We ran r2SCAN+rVV10 with HSE06 band edges on a Th interstitial in tetragonal Br1 N1 Th1 [P4/nmm, tetragonal] and found that its PL band width W(300 K) for electron capture by the +4 state is 0.40 eV.
When Se on the P site paired with Sn on the In site in In1 P1 is calculated with HSE06, the binding energy E_b for p-type limit, E_F = E_v (energy released on pairing) is -0.53 eV, the binding energy E_b for E_F = E_v + E_g/2 (energy released on pairing) is -0.53 eV, the binding energy E_b for n-type limit, E_F = E_c (energy released on pairing) is -0.34 eV and the binding energy E_b for neutral pair from neutral constituents (energy released on pairing) is -0.34 eV.
We ran HSE06 on N on the O site paired with a Zn vacancy in monoclinic Ga1 In1 O4 Zn1 [P2/m, monoclinic] (an ordered alloy) (remark: the host may rearrange around N_O–v_Zn(+1); the host may rearrange around N_O–v_Zn(0); N_O–v_Zn can rearrange into a lower defect) and found that its metastable ε(1+/0) − E_v is 2.31 eV and its metastable E_c − ε(1+/0) is 0.67 eV.
We ran r2SCAN+rVV10 on CaSeO3 [P21/c] and found that its exfoliation energy is 15.2 meV Å⁻², its energy per atom required to isolate a layer from the bulk is 40 meV/atom, its exfoliation energy from a more stable stacking is 15.5 meV Å⁻² and its monolayer ionization energy is 6.31 eV.
We ran r2SCAN on La on the Hf site paired with La on the Hf site in orthorhombic Hf1 O2 [Pca2_1, orthorhombic] (remark: the host may rearrange around La_Hf–La_Hf(+1)) and found that its ε(1+/0) − E_v is 0.07 eV.
When Y on Zr's site in monoclinic ZrO2 [P21/c] is calculated with HSE06 (remark: the host may rearrange around Y_Zr(+1)), the total spin moment for q = +1 is 2 μB.
When Se on the Sb site in half-Heusler ScPtSb [F-43m, cubic] is calculated with HSE06 (remark: further charges may be stable), the ε(1+/0) − E_v is 0.90 eV and the E_c − ε(1+/0) is 0.04 eV.
When Te on the Sb site in Al1 Sb1 (in the growth that favours it most) is calculated with r2SCAN+rVV10 with HSE06 band edges (remark: further charges may be stable), the energy of defect formation with the Fermi level at the gap centre is 0.48 eV.
When the (0 0 1) surface plane of triclinic Bi1 O6 V1 Zn2 [P-1, triclinic] (terminated by O (out of VO2), with VO (out of VO2) and O beneath) is calculated with r2SCAN, the surface energy σ is 0.54 J m-2.
When the (3 3 -1) surface plane of monoclinic Mg2 S3 Zn1 [Cc, monoclinic] (Mg2 S3 Zn1-terminated, with Mg2 S3 Zn1 beneath, from the bulk band edges) is calculated with r2SCAN, the ionisation energy is 6.65 eV.
We ran r2SCAN on the (1 1 0) surface plane of orthorhombic O3 W1 [Pbcn, orthorhombic] (WO-terminated, with 2 O beneath, from the bulk band edges) and found that its EA is 6.73 eV. Experiment gives O3 W1 (P21/c) an electron affinity of 6.4 eV.
We ran r2SCAN+rVV10 on the (0 1 0) surface plane of monoclinic Mg3 Se1 Te2 [Cc, monoclinic] (Mg-terminated, with MgTeSe beneath, from the bulk band edges) and found that its ionisation energy is 6.05 eV.